Si-I, boron–iron complex (B_Si–Fe_i), charge 0, C3v symmetry, local vibrational mode: the 2nd highest of 2 found about its light atoms, 2-fold degenerate / HSE06 at r2SCAN's lattice (remark: further local modes may be missing) / harmonic wavenumber for a supercell of 64 lattice sites with single-k-point sampling: 562 cm-1
amorphous SiO2 with a surface OH density of 4.1 nm⁻², band of the torsion of OH bonded to Si (one mode per cell) at the reacting site before the step O-H* + Hf(NEtMe)4 → O-Hf(NEtMe)3* + HNEtMe, 1.5 nm² cell / DFT (PBEsol) (remark: such values missed their lab check in r2SCAN+rVV10; one small patch, and a learned potential made the glass; less sure, as it couples to atoms that were held) / harmonic vibrational wavenumber ν̃: 566 cm-1